Calculated properties

When diffusion of the As interstitial or interstitialcy along the Σ5 (310)[001] symmetric tilt grain boundary in diamond-cubic Si (charge 0) is calculated with DFT (PBEsol) (remark: not checked against measurements), the segregation energy from the same defect in bulk Si (negative if bound) is -1.31 eV.